First-principles data

According to PBEsol, a η-AuSn₄(100) slab [#68] (6.6 Å film) has a surface energy of 0.6 J/m2.